Simulation summary

HfCrAl6 (P4/mmm) | DFT-r2SCAN (remark: doubtful) | G_VRH: 91.44 GPa | VRH-averaged elastic modulus E: 214.0 GPa | elastic stiffness coefficient c11: 198.5 GPa | elastic stiffness coefficient c12: 76.44 GPa | elastic stiffness coefficient c13: 49.45 GPa | elastic stiffness coefficient c33: 226.6 GPa
NbSn₂Se₂S₄ (C2/m, #12), under biaxial strain of -1.5% in the (001) plane | r2SCAN+D3(BJ)-ATM | D(E) averaged from about 0.2 eV below to about 0.2 eV above EF: 0.215 states/eV per atom | E_strain: 3.045 meV atom⁻¹ | avg. in-plane stress (+ = tension): -1.447 GPa
BaCu₂O₂ (I4₁/amd, #141), under biaxial strain of -1.5% in the (110) plane | rigid-ion Morse (force field) (remark: doubtful: it relaxed to a cell whose proportions differ from the given one's by over 8%) | E_strain: 1.919 meV atom⁻¹ | avg. in-plane stress (+ = tension): -1.279 GPa
HgCd₃SeTe₃ (Cm, #8) | DFT-r2SCAN | E_f: -0.50 eV/atom
MoWCoNi₂Si₄ (C2, #5), under an applied pressure of 16 GPa | DFT-r2SCAN | maximum first-shell bond length around cobalt: 2.491 Å | ΔV/V: -6.790 %
Fe₃Pt₄In (Pmmm, #47) | DFT (LDA) (remark: doubtful) | magnetocrystalline anisotropy energy (MAE, easy axis positive): -0.468 meV atom⁻¹
Fe₁₄CoCd (Cmmm, #65) | PET-OMat-S (machine-learned potential) | G_VRH: 68.88 GPa | VRH-averaged elastic modulus E: 177.0 GPa | Poisson's ratio from the Hill-averaged bulk and shear moduli: 0.285 | polycrystalline P-wave velocity: 5.290 km s⁻¹ | transverse acoustic velocity vT in polycrystalline form: 2.901 km s⁻¹ | θD from the mean sound velocity: 419.6 K
Mo₃Al (Fm3̄m, #225), constrained to the Fe₃Al lattice | optB88-vdW | D(E) averaged from about 0.2 eV below to about 0.2 eV above EF: 0.510 states/eV per atom | mean Fermi speed: 6.403 10⁵ m/s